First-principles data

Crystal, Space group, Case, Functional, ΔEf [eV/atom], experiment
NaSc3O2N2, R-3m, -, r²SCAN, -2.65, -
Nd2Pt2Pb, P4/mbm, -, GGA-PBE, -0.96, -
Na6Ge2O7, P-42_1m, -, r²SCAN, -1.87, -
Th3Ni2RhAl3, P-62m, NSP calculation, r²SCAN, -0.70, -
AsI3, R-3, -, rev-vdW-DF2, -0.19, "formation enthalpy = -58.2 kJ/mol (D0_5, trigonal, 298 K)"
Nb2SnB2, P-6m2, -, GGA-PBE, -0.54, -
Cs2HgMnCl6, P4/mbm, -, r²SCAN, -1.69, -
CsNiBr3, P63/mmc, -, r2SCAN+rVV10, -1.25, -